DFT results

crystal	case	method	remark	log₁₀ of the reaction probability per gas-surface collision at 300 °C, without blocking by the layer
dissociation of adsorbed CO into C and O adatoms on Mo(110) with 8.9 preadsorbed C atoms per nm²	1.12 nm² cell	harmonic transition-state theory on rev-vdW-DF2	this method missed its lab check on clean surfaces' barriers; the layer has a lower arrangement that the search missed; the surface itself rearranges; the layer rearranges into a higher form than its reference, and a lower one may exist; may include a further rebuilding of the surface; any barrier to entering the layer is left out	0.0
the reaction BH3* → BH2* + H* on Ru(0001) precovered with 2.5 acac per nm²	1.59 nm² cell, acac: acetylacetonate	harmonic transition-state theory on rev-vdW-DF2	this method missed its lab check on clean surfaces' barriers; any barrier to entering the layer is left out	0.0